{"formula": "Mo (110), bare", "case": "MoCl5 adsorbed on a full inhibitor layer of benzenethiol (bound by PhSH → C6H5S* + ½ H2; 2.0 per nm²), less one molecule per cell,, slab cell with a surface area of 1.54 nm²", "xc": "r2SCAN+rVV10", "shortest distance from the molecule's Cl to the surface's Mo [Å]": 2.50, "shortest distance from the molecule's Mo to the surface's Mo [Å]": 2.55, "height of the precursor's Mo above the undisturbed layer's top heavy atom [Å]": -0.1, "net Bader charge of the adsorbed molecule [e]": -1.99}